{"compound": "Co native oxide surface model: wurtzite CoO(0001), 5.7 OH/nm², all bridging", "system": "reaction MoF6 → MoF5* + F*, 1.40 nm² cell", "method": "r²SCAN+rVV10", "remark": "other bonds change too; the saddle may be that of another motion", "Mo–O separation at the saddle point for the bond that forms [angstrom]": 1.75, "F–Co separation at the saddle point for the bond that forms [angstrom]": 1.87, "d_TS(Mo–F) of the bond cleaved in the reaction [angstrom]": 3.28, "lower limit of the transition-state imaginary frequency [1/cm]": 31, "ZPE correction to the transition-state energy, relative to the separated reactants [eV]": 0.03}
{"compound": "Mo(110) with a terrace O coverage of 0.9 nm⁻²", "system": "etch step *Mo + *O → MoO(g) (the Mo is an adatom, and takes O from the terrace), 1.12 nm² cell", "method": "r²SCAN+rVV10", "molybdenum-oxygen distance in the transition-state geometry, for the bond that forms [angstrom]": 2.00, "length of the shortest of 3 scissile Mo-O bonds in the transition-state geometry [angstrom]": 2.09, "length of the longest of 3 scissile Mo-O bonds in the transition-state geometry [angstrom]": 4.07, "lower limit of the imaginary vibrational frequency at the transition state [1/cm]": 95}
{"compound": "Ru(10-10) (clean surface)", "system": "reaction MoO2Cl2 → MoOCl2* + O*, 0.92 nm² cell", "method": "r²SCAN+rVV10", "remark": "r2SCAN+rVV10's magnetism here may be an artefact", "d_TS(Mo–O) of the bond cleaved in the reaction [angstrom]": 2.77, "lower limit of the transition-state imaginary frequency [1/cm]": 39}